formula & symmetry & functional & volume [Å³ per atom] \\
\hline
Li2MoTe3 & P1 & r²SCAN & 27.9 \\